First-principles data

Q: What does HSE06 ΔSCF on r2SCAN+rVV10 geometries give for a surface Hf atom (bonded to 6 O, and to N of the adsorbate; 3.2 Å below the adsorbate-free surface's top heavy atom) beside intact adsorbed NEt3 on amorphous HfO2 surface at a coverage of 6.7 OH per nm² (surface coverage 0.84 nm⁻²) (remark: its lab check passed, but had no case like this; one small patch, and a learned potential made the glass; its calibration, in a metal, may not carry over; less sure for a transition metal in a compound)?
A: The Hf 4f7/2 BE (vs. E_vac of the adsorbate-free surface, one-point calibration to experiment) is 20.79 eV.